Q: What does DFT-PBEsol give for Nb3Co3Ge2Si (P-62m)?
A: The atomic volume is 14 Å³/atom.

Q: What does rev-vdW-DF2 give for orthorhombic ordered TiCl1.5Br1.5 (Amm2) ((010)-plane biaxial strain: -1.5%)?
A: The atomic volume is 25 Å³/atom.

Task: estimate the DFT-r2SCAN result for tetragonal MnPd8 (I4/mmm).
Answer: atomic volume 15 Å³/atom

Task: estimate the DFT-HSE06 result for orthorhombic ScGeNO2 (Imma).
Answer: atomic volume 10 Å³/atom

Q: What does DFT-HSE06 give for monoclinic CoGdC2 (Cc)?
A: The atomic volume is 12 Å³/atom.

Task: estimate the DFT-HSE06 result for SrMg2Te3 (P-3m1).
Answer: atomic volume 30 Å³/atom

Task: estimate the rSCAN result for trigonal Cu2Pd3Mg (P-3m1).
Answer: atomic volume 14 Å³/atom

Q: What does MACE-MPA-0 (machine-learned potential) give for monoclinic ordered In0.5Al0.5Se0.25S0.75 (C2/m) (C2/m ordering, 40% unlike pairs)?
A: The atomic volume is 29 Å³/atom.

Q: What does SOGGA give for NbMo5W3 (Imm2)?
A: The atomic volume is 16 Å³/atom.

Task: estimate the DFT-PBEsol result for tetragonal RuPt9Mg2 (P4/mmm).
Answer: atomic volume 15 Å³/atom

Task: estimate the MS1 result for L10 NiCo (P4/mmm) (initial space group Cmmm).
Answer: atomic volume 11 Å³/atom

Task: estimate the rev-vdW-DF2 result for rhombohedral PbSiC3 (R3m).
Answer: atomic volume 13 Å³/atom

Task: estimate the DFT (LDA) result for trigonal ordered AgIn0.5Ga0.5O2 (P-3m1).
Answer: atomic volume 13 Å³/atom

Task: estimate the EAM (force field) result for WPd2Pt (I4/mmm) (+3% biaxial strain in the (001) plane).
Answer: atomic volume 16 Å³/atom

Q: What does DFT-r2SCAN give for orthorhombic ordered In0.75Ga0.25As0.5Sb0.5 (Pmm2) ((001)-plane biaxial strain: +1.5%)?
A: The atomic volume is 31 Å³/atom.

Q: What does MACE-MPA-0 (machine-learned potential) give for BaMgAg2Al (I-4m2) (+1% uniaxial strain along [110])?
A: The atomic volume is 26 Å³/atom.